Crystal, Symmetry, Functional, Result
Li2BeSnSe4, I-4, PET-OMAD-S (machine-learned potential), polycrystalline shear modulus in the Voigt-Reuss-Hill approximation 16.24 GPa; polycrystalline Young's modulus (Hill) 42.57 GPa; elastic stiffness constant C11 52.64 GPa; elastic stiffness constant C12 24.71 GPa; elastic stiffness constant C13 32.81 GPa; elastic stiffness constant C33 51.56 GPa
monoclinic CaSr5O6, #12, PET-MAD-S 1.6 (machine-learned potential), polycrystalline shear modulus in the Voigt-Reuss-Hill approximation 61.14 GPa; polycrystalline Young's modulus (Hill) 150.3 GPa; VRH Poisson's ratio 0.229; longitudinal wave velocity of the polycrystalline aggregate 6.042 km s⁻¹; S-wave velocity of the polycrystalline material 3.583 km s⁻¹; elastic-constant Debye temperature T_D 462.3 K
orthorhombic NiZrSi, #62, PET-OMAD-S (machine-learned potential), polycrystalline shear modulus in the Voigt-Reuss-Hill approximation 94.67 GPa; polycrystalline Young's modulus (Hill) 237.3 GPa; VRH Poisson's ratio 0.253; longitudinal wave velocity of the polycrystalline aggregate 6.513 km s⁻¹; S-wave velocity of the polycrystalline material 3.744 km s⁻¹; elastic-constant Debye temperature T_D 506.6 K
rhombohedral Al3Ga4InSb8, #160, GGA-PBEsol, polycrystalline shear modulus in the Voigt-Reuss-Hill approximation 27.83 GPa; polycrystalline Young's modulus (Hill) 70.55 GPa; elastic stiffness constant C11 91.71 GPa; elastic stiffness constant C12 32.68 GPa; elastic stiffness constant C13 26.98 GPa; elastic stiffness constant C33 98.61 GPa